Simulation summary

When the transition state of the gas-phase ligand exchange Rh(hfac)(CO)2 + SiH2Cl2 → RhCl(CO)2 + SiH2ClOC(CF3)(CHC(CF3)(O)) (singlet path; hfac: hexafluoroacetylacetonate) is calculated with ωB97X-D3(BJ), the r_Si–O (forming bond) is 1.82 Å and the forming-bond Si-O Mayer BO is 0.64.
When the intermediate in the aqueous cleavage of the Si-O bond of Si(OH)-O at a corner of the cube Si8O12, whose other corners bear H (a cluster model of SiO2) by HF2⁻ (3 further explicit waters, etchant at 1 mol/L, associative path; at this point: adduct) is calculated with B3LYP-D4/C-PCM, the d(Si–O) for the bond to the leaving group is 1.679 Å, the interatomic distance between Si and F in the new bond is 1.748 Å and the new bond–leaving group bond angle is 89 degrees.
When the second transition state in the aqueous cleavage of the Si-O bond of SiF3-OSi(OH)3 (a cluster model of SiO2) by acetic acid (3 further explicit waters, etchant at 1 mol/L, associative path; at this point: Si-O forms) is calculated with B3LYP-D4/C-PCM, the d(Si–O) for the bond to the leaving group is 1.643 Å, the abs(ν_imag) is 83 cm-1, the length of the partially formed Si-O bond is 2.611 Å and the angle between the forming bond and the leaving-group bond is 77 degrees.
When the third intermediate in the aqueous cleavage of the Si-O bond of Si(NH2)3-OSiH3 (a cluster model of silicon oxynitride) by F⁻ with NH4⁺ (3 further explicit waters, etchant at 1 mol/L, its parts already together, associative path; at this point: adduct) is calculated with B3LYP-D4/C-PCM, the d(Si–O) for the bond to the leaving group is 1.748 Å, the interatomic distance between Si and F in the new bond is 1.747 Å and the new bond–leaving group bond angle is 90 degrees.
We ran B3LYP-D4/C-PCM on the second intermediate in the aqueous cleavage of the Si-O bond of SiF3-OSi(OH)3 (a cluster model of SiO2) by water (2 further explicit waters, in pure water, associative path; at this point: adduct) and found that its d(Si–O) for the bond to the leaving group is 1.660 Å.
We ran B3LYP-D4/C-PCM on the third intermediate in the aqueous cleavage of the Si-O bond of SiF3-OZr(OH)3 (a cluster model of a silicate of Zr) by water (3 further explicit waters, in pure water, associative path; at this point: adduct) and found that its d(Si–O) for the bond to the leaving group is 1.803 Å.
We ran B3LYP-D4/C-PCM on the second transition state for hydrolysis of the Si–O bond in the SiO2 cluster model Si(OH)2F-OSi(OH)3 in water (6 further explicit waters, in pure water, associative path; at this point: H transfer) and found that its d(Si–O) for the bond to the leaving group is 1.700 Å and its abs(ν_imag) is 176 cm-1.
When the first intermediate species in the splitting of the Si–O linkage of SiF3–OSiH3 (a molecular cluster model of SiO2) by HF attack in water (1 further explicit water, etchant at 1 mol/L, associative path; at this point: adduct) is calculated with B3LYP-D4/C-PCM, the d(Si–O) for the bond to the leaving group is 1.695 Å.
When the intermediate in the aqueous cleavage of the Si-O bond of Si-OH at a bridgehead of the cage Si(OSiH2O)3SiH (a cluster model of SiO2) by OH⁻ (3 further explicit waters, etchant at 1 mol/L, associative path; at this point: adduct) is calculated with B3LYP-D4/C-PCM, the d(Si–O) for the bond to the leaving group is 1.691 Å.
We ran B3LYP-D4/C-PCM on the second intermediate in the aqueous cleavage of the Si-O bond of Si-OH at a bridgehead of the cage Si(OSiH2O)3SiH (a cluster model of SiO2) by H3PO4 (3 further explicit waters, etchant at 1 mol/L, associative path; at this point: adduct) and found that its d(Si–O) for the bond to the leaving group is 1.969 Å.
We ran B3LYP-D4/C-PCM on the fourth transition state in the aqueous cleavage of the Si-O bond of Si(OSiH3)2(O⁻)-OSiH3 (a cluster model of SiO2 in an alkali) by acid hydrolysis with H3O⁺ (3 further explicit waters, etchant at 1 mol/L, associative path; at this point: Si-O breaks) and found that its d(Si–O) for the bond to the leaving group is 2.306 Å and its abs(ν_imag) is 122 cm-1.
We ran B3LYP-D4/C-PCM on the first intermediate species in the splitting of the Si–O linkage of SiF3–OSi(OH)3 (a molecular cluster model of SiO2) by HF attack in water (4 further explicit waters, etchant at 1 mol/L, associative path; at this point: adduct) and found that its d(Si–O) for the bond to the leaving group is 1.646 Å.
We ran B3LYP-D4/C-PCM on the first intermediate in the aqueous cleavage of the Si-O bond of SiF3-OZr(OH)3 (a cluster model of a silicate of Zr) by water (helped by H3PO4) (3 further explicit waters, etchant at 1 mol/L, associative path; at this point: adduct) and found that its d(Si–O) for the bond to the leaving group is 1.642 Å.
We ran B3LYP-D4/C-PCM on the third transition state in the aqueous cleavage of the Si-O bond of Si(OH)3-OGa(OH)2(H2O) (a cluster model of a silicate of Ga) by HF with H3O⁺ (3 further explicit waters, etchant at 1 mol/L, its parts already together, associative path; at this point: H transfer) and found that its d(Si–O) for the bond to the leaving group is 1.680 Å and its abs(ν_imag) is 502 cm-1.
When the third intermediate in the aqueous cleavage of the Si-O bond of Si(OSiH3)F2-OSiH3 (a cluster model of SiO2) by acid hydrolysis with H3O⁺ (2 further explicit waters, etchant at 1 mol/L, associative path; at this point: adduct) is calculated with B3LYP-D4/C-PCM, the d(Si–O) for the bond to the leaving group is 1.929 Å.
When the SiO2 model cluster Si(OH)2F-OSiH3 at the first transition state of its silicon–oxygen bond cleavage by HF in aqueous medium (2 further explicit waters, etchant at 1 mol/L, associative path; at this point: Si-F forms and 2 H transfers) is calculated with B3LYP-D4/C-PCM, the d(Si–O) for the bond to the leaving group is 1.624 Å, the abs(ν_imag) is 222 cm-1, the length of the partially formed Si-F bond is 2.231 Å and the angle between the forming bond and the leaving-group bond is 83 degrees.
When the first transition state in the aqueous cleavage of the Si-O bond of Si(NH2)3-OSiH3 (a cluster model of silicon oxynitride) by OH⁻ with N(CH3)4⁺ (3 further explicit waters, etchant at 1 mol/L, its parts already together, associative path; at this point: Si-O forms and H transfer) is calculated with B3LYP-D4/C-PCM, the d(Si–O) for the bond to the leaving group is 1.704 Å, the abs(ν_imag) is 107 cm-1, the length of the partially formed Si-O bond is 2.294 Å and the angle between the forming bond and the leaving-group bond is 178 degrees.
When the first intermediate in the aqueous cleavage of the Si-O bond of Si(OSiH3)F2-OSiH3 (a cluster model of SiO2) by F⁻ (1 further explicit water, etchant at 1 mol/L, associative path; at this point: adduct) is calculated with B3LYP-D4/C-PCM, the d(Si–O) for the bond to the leaving group is 1.656 Å.
We ran B3LYP-D4/C-PCM on the third transition state in the aqueous cleavage of the Si-O bond of SiF3-OSiH3 (a cluster model of SiO2) by water (helped by acetic acid) (3 further explicit waters, etchant at 1 mol/L, associative path; at this point: 2 H transfers) and found that its d(Si–O) for the bond to the leaving group is 1.830 Å and its abs(ν_imag) is 726 cm-1.
We ran B3LYP-D4/C-PCM on the first intermediate in the aqueous cleavage of the Si-O bond of Si(OH)3-OH by water (helped by H2SO4) (3 further explicit waters, etchant at 1 mol/L, its parts already together, associative path; at this point: adduct) and found that its d(Si–O) for the bond to the leaving group is 1.851 Å.
When the first intermediate in the aqueous cleavage of the Si-O bond of SiF3-OSn(OH)3 (a cluster model of a silicate of Sn) by OH⁻ (3 further explicit waters, etchant at 1 mol/L, associative path; at this point: adduct) is calculated with B3LYP-D4/C-PCM, the d(Si–O) for the bond to the leaving group is 1.630 Å.
When the first transition state in the aqueous cleavage of the Si-O bond of Si(CH3)2(OH)-OH (a cluster model of a low-k organosilicate) by water (3 further explicit waters, in pure water, associative path; at this point: Si-O forms and 3 H transfers) is calculated with B3LYP-D4/C-PCM, the d(Si–O) for the bond to the leaving group is 1.748 Å, the abs(ν_imag) is 314 cm-1, the length of the partially formed Si-O bond is 1.854 Å and the angle between the forming bond and the leaving-group bond is 86 degrees.
When the first intermediate in the aqueous cleavage of the Si-O bond of Si(OH)F2-OH by water (3 further explicit waters, in pure water, associative path; at this point: adduct) is calculated with B3LYP-D4/C-PCM, the d(Si–O) for the bond to the leaving group is 1.655 Å.
When the first transition state of Si-O bond scission in Si(GeH3)3-OH (cluster model of SiGe) by acid hydrolysis with H3O⁺ in water (3 further explicit waters, etchant at 1 mol/L, associative path; at this point: Si-O forms and H transfer) is calculated with B3LYP-D4/C-PCM, the d(Si–O) for the bond to the leaving group is 1.832 Å, the abs(ν_imag) is 60 cm-1, the length of the partially formed Si-O bond is 2.493 Å and the angle between the forming bond and the leaving-group bond is 176 degrees.